Computed values

Task: estimate the rev-vdW-DF2 result for GePt2Si [Pmc2_1].
Answer: N(E) within ~0.4 eV of E_F 0.266 states/eV per atom

Q: What does rev-vdW-DF2 give for CaPd3Sb4Sr2 [C222]?
A: The N(E) within ~0.4 eV of E_F is 0.432 states/eV per atom.

Q: What does r²SCAN give for Zr-site Hf (Hf_Zr) in In2Ni3PdZr2 [P-4m2] (1 in every 8 substituted)?
A: The N(E) within ~0.4 eV of E_F is 0.665 states/eV per atom.

Q: What does r²SCAN give for Sc-site Zr (Zr_Sc) in NOSc2 [R-3m] (1 in every 26 substituted)?
A: The N(E) within ~0.4 eV of E_F is 0.261 states/eV per atom.

Task: estimate the LDA result for Ga-site Si (Si_Ga) (4-fold site) in Ga2Rh2Sr [Cmme] (1 in every 12 substituted).
Answer: N(E) within ~0.4 eV of E_F 0.421 states/eV per atom

Task: estimate the PBEsol result for Al2Cu2Zn [Pmmn].
Answer: N(E) within ~0.4 eV of E_F 0.262 states/eV per atom

Task: estimate the r²SCAN result for Si-site Bi (Bi_Si) (5-fold site) in CaCu4Si3 [P4/mmm] (1 in every 12 substituted).
Answer: N(E) within ~0.4 eV of E_F 0.325 states/eV per atom

Q: What does HSEsol give for La3Rh2InGa2 [Amm2]?
A: The N(E) within ~0.4 eV of E_F is 0.601 states/eV per atom and the formation energy referenced to the P-62m phases of La3Rh2In3 and La3Rh2Ga3 is -15.55 meV per atom.